Calculated properties

crystal  case  functional  remark  result
amorphous InGaZnO4  O atom (bonded to 1 Ga and 2 Zn at 1.83 to 1.96 Å), non-defective cell, melt-quench realization 2  LAK on r2SCAN geometries  such values missed their lab check; a learned potential made the glass  C_Q(¹⁷O) 4.80 MHz
amorphous In-Ga-Zn oxide (In:Ga:Zn = 3:2:1)  O atom (bonded to 3 In; to 4 In without the defect; 2.36 Å from the defect) at an O vacancy holding two H (charge +2; as one H on metal and a hydroxyl; the missing O was bonded to 2 In and 1 Zn; nearest metals In at 1.9 Å, Zn at 2.3 Å, In at 2.6 Å, Ga at 2.9 Å and Ga at 3.3 Å)  HSE06 on r2SCAN geometries  such values missed their lab check; a learned potential made the glass  C_Q(¹⁷O) 4.69 MHz
amorphous ternary oxide containing indium and zinc in a mole ratio of 2 to 1  O atom (bonded to 3 In and 1 Zn at 1.98 to 2.34 Å), non-defective cell, melt-quench realization 2  r2SCAN  such values missed their lab check; a learned potential made the glass  C_Q(¹⁷O) -1.77 MHz; quadrupolar asymmetry parameter ηQ 0.15
amorphous In-Ga-Zn oxide (In:Ga:Zn = 1:1:2)  O atom (bonded to 1 In, 1 Ga and 1 Zn at 1.86 to 2.10 Å), defect-free, quenched sample 3  HSE06 on r2SCAN geometries  such values missed their lab check; a learned potential made the glass  C_Q(¹⁷O) 4.92 MHz
amorphous oxide with a metal composition of In:Ga:Zn = 1:1:4  O atom (bonded to 2 Ga and 1 Zn; 2.77 Å from the defect) at an O vacancy holding two H (charge +2; as one H on metal and a hydroxyl; the missing O was bonded to 1 Ga and 2 Zn; nearest metals Ga at 1.8 Å, Zn at 1.9 Å, Zn at 2.9 Å, Ga at 3.3 Å and Zn at 3.4 Å)  LAK on r2SCAN geometries  such values missed their lab check; a learned potential made the glass  C_Q(¹⁷O) 4.61 MHz
amorphous oxide with a metal composition of In:Ga:Zn = 1:3:2  O atom (neighbours Ga at 1.83 Å (which has 3 O), Zn at 1.89 Å (4 O), Zn at 2.08 Å (4 O); 2.8 Å from the defect) at an O vacancy holding two H (charge 0; as two H on metals; the missing O was bonded to 2 Ga and 1 Zn; nearest metals Ga at 1.7 Å, Zn at 2.0 Å, Ga at 2.0 Å, Ga at 3.1 Å and In at 3.4 Å)  LAK on r2SCAN geometries  such values missed their lab check; a learned potential made the glass  C_Q(¹⁷O) 3.32 MHz; quadrupolar asymmetry parameter ηQ 0.43
amorphous oxide with a metal composition of In:Ga:Zn = 3:1:2  O atom (of a hydroxyl; neighbours Ga at 1.91 Å (which has 4 O), Zn at 1.92 Å (4 O); H at 0.988 Å; 0.99 Å from the defect) at interstitial H (charge +1; as a hydroxyl; nearest metals Zn at 2.2 Å, Ga at 2.5 Å, Ga at 2.8 Å, Zn at 2.8 Å and In at 3.0 Å)  r2SCAN  such values missed their lab check; a learned potential made the glass  C_Q(¹⁷O) -5.32 MHz; quadrupolar asymmetry parameter ηQ 0.32
amorphous In-Ga-Zn oxide (In:Ga:Zn = 2:1:2)  O atom (bonded to 1 In, 1 Ga and 2 Zn; 2.79 Å from the defect) at interstitial H (charge -1; as H on metal; nearest metals Zn at 1.5 Å, Zn at 1.9 Å, Zn at 2.3 Å, In at 2.7 Å and Zn at 3.3 Å)  HSE06 on r2SCAN geometries  such values missed their lab check; a learned potential made the glass; usually not the lowest form at this charge; includes a lasting rearrangement of the glass  C_Q(¹⁷O) -2.97 MHz
amorphous ternary oxide containing indium and gallium in a mole ratio of 3 to 1  O atom (bonded to 4 Ga; 3.27 Å from the defect) at an O vacancy (charge +2; the missing O was bonded to 3 In and 1 Ga; nearest metals In at 2.2 Å, Ga at 2.3 Å, In at 2.3 Å, In at 2.8 Å and Ga at 3.1 Å)  HSE06 on r2SCAN geometries  such values missed their lab check; a learned potential made the glass  C_Q(¹⁷O) -1.77 MHz
amorphous In-Zn oxide (In:Zn = 1:3)  O atom (bonded to 4 Zn; 3.57 Å from the defect) at interstitial H (charge -1; as a hydroxyl; nearest metals Zn at 2.2 Å, Zn at 2.3 Å, Zn at 2.4 Å, Zn at 2.6 Å and In at 2.8 Å)  r2SCAN  such values missed their lab check; a learned potential made the glass; it may ionize in a larger cell; metals trap two of the electrons, and in HSE06 such forms are almost never as stable as charge +1  C_Q(¹⁷O) 2.39 MHz; quadrupolar asymmetry parameter ηQ 0.20
amorphous oxide with a metal composition of In:Ga:Zn = 5:1:6  O atom (bonded to 2 In, 1 Ga and 1 Zn; 3.78 Å from the defect) at interstitial H (charge -1; as a hydroxyl; nearest metals Zn at 2.4 Å, Zn at 2.5 Å, In at 2.6 Å, In at 2.6 Å and In at 3.1 Å)  r2SCAN  such values missed their lab check; a learned potential made the glass; it may ionize in a larger cell; metals trap two of the electrons, and in HSE06 such forms are almost never as stable as charge +1; includes a lasting rearrangement of the glass  C_Q(¹⁷O) 3.79 MHz; quadrupolar asymmetry parameter ηQ 0.30
amorphous ternary oxide containing gallium and zinc in a mole ratio of 1 to 2  O atom (bonded to 1 Ga and 3 Zn; to 4 Zn without the defect; 2.38 Å from the defect) at an O vacancy (charge 0; the missing O was bonded to 2 Ga and 1 Zn; nearest metals Ga at 1.6 Å, Ga at 1.6 Å, Zn at 2.9 Å, Zn at 3.4 Å and Zn at 3.4 Å)  LAK on r2SCAN geometries  such values missed their lab check; a learned potential made the glass; includes a lasting rearrangement of the glass; the sign means little, as η is near 1  C_Q(¹⁷O) 2.01 MHz